{"compound": "clean (100)-oriented TiN surface", "system": "surface Ti atom (bonded to 5 N, and to Cl of the adsorbate; level with the adsorbate-free surface's top heavy atom; one of 3 alike) beside intact adsorbed GaCl3, adsorbate coverage of 0.86 per nm²", "method": "RPBE ΔSCF on r2SCAN+rVV10 geometries", "remark": "its lab check passed, but had no case like this; partly dissociated, with a bond stretched by over 18%; at best metastable, as a reacted form is lower", "Ti 2p3/2 chemical shift referenced to the substrate's own Ti 2p3/2 line [eV]": 0.24}